rev-vdW-DF2 predicts that an ordered monolayer of the alcohol C12H26O (R-OH → RO* + ½ H2, R = dodecyl) on bare Ta(110) (remark: not checked against measurements; a small difference, which magnifies errors) has a differential reaction energy per molecule from 3.72 to 4.35 molecules/nm² (negative = favorable) of -2.9 eV and a differential reaction energy per molecule from 4.35 to 5.21 molecules/nm² (negative = favorable) of -2.6 eV.
BEEF-vdW on rev-vdW-DF2 geometries predicts that an ordered monolayer of the alkyne C20H38 (C-H* + R-C≡CH → C-CH=CHR*, R = octadecyl) on H-terminated diamond(111), with one H on each top C atom (remark: not checked against measurements; a small difference, which magnifies errors) has a differential reaction energy per molecule from 3.65 to 4.56 molecules/nm² (negative = favorable) of -1.6 eV and a differential reaction energy per molecule from 4.56 to 5.21 molecules/nm² (negative = favorable) of -2.5 eV.
optB88-vdW on rev-vdW-DF2 geometries gives an ordered monolayer of the carboxylic acid C7H6O2 (R-COOH → RCOO* + ½ H2, R = phenyl) on pristine (0001) facet of Re (remark: not checked against measurements; a small difference, which magnifies errors; at one density or more, a ring has leant over, and binds through its carbons) a differential reaction energy per molecule from 3.81 to 4.36 molecules/nm² (negative = favorable) of -0.7 eV and a differential reaction energy per molecule from 4.36 to 5.08 molecules/nm² (negative = favorable) of -3.6 eV.
optB88-vdW on rev-vdW-DF2 geometries predicts that an ordered monolayer of the thiol C18H38S (R-SH → RS* + H*, R = octadecyl, H* on a surface anion) on bare α-Al2O3(0001) (remark: not checked against measurements; a small difference, which magnifies errors) has a differential reaction energy per molecule from 2.56 to 3.41 molecules/nm² (negative = favorable) of -3.7 eV and a differential reaction energy per molecule from 3.41 to 5.11 molecules/nm² (negative = favorable) of -3.3 eV.